First-principles data

Formula	Space group	System	Theory	Remark	E_surf [J/m^2]
PaPt3	P63/mmc, hexagonal	(10-13) slab	r2SCAN	-	1.65
InSbSe	Pnma, orthorhombic	(101) slab	r2SCAN	-	0.34
K2Zn6O7	P42/mnm, tetragonal	(101) slab	r2SCAN	-	0.93
Au5CdAl2	Immm	(103) surface	r2SCAN	-	0.69
KAlTe2	I4/mcm, tetragonal	(110) slab	r2SCAN	-	0.18
BaRh2Ga2	Fddd, orthorhombic	(133) slab	r2SCAN	-	1.16
K4RuO5	C2, monoclinic	(20-1) slab	r2SCAN	perhaps lowered by a distortion	0.37
ScNiSn	Pnma, orthorhombic	(210) slab, nonmagnetic calculation	r2SCAN	-	1.34
cubic Zn2Ti3O8	-	(110) slab	r2SCAN	-	0.76
In6Si2O7	P-3, trigonal	(10-11) slab	r2SCAN	perhaps lowered by a distortion	0.25
lanthanum cobalt manganese oxide	C2/m, monoclinic	(112) slab	r2SCAN	-	1.22
HgZnS2	R3m, rhombohedral	(11-20) slab	r2SCAN+rVV10	-	0.43